formula; space group; system; method; volume [Å³ per atom]
Mg2ScSn; P4/mmm, tetragonal; at 2 GPa; PBEsol; 21
ZrTiZn2Si4; P4mm, tetragonal; -; HSE03; 15
CdZn4SeTe4; R3m, rhombohedral; -2.4% biaxial strain in the (10-10) plane; r2SCAN; 28
La3Ga2; I4/mmm, tetragonal; -; SCAN+rVV10; 28
BaRh2GeP; I4mm, tetragonal; -; BEEF-vdW; 21
Sc2S3; P-3m1, trigonal; -; PET-OMAD-S+D3(BJ) (machine-learned potential); 20
TaS2H; R3m, rhombohedral; -; rev-vdW-DF2; 15
Y2Ni2Te; P-6m2; +1% biaxial strain in the (0001) plane; HSE06; 23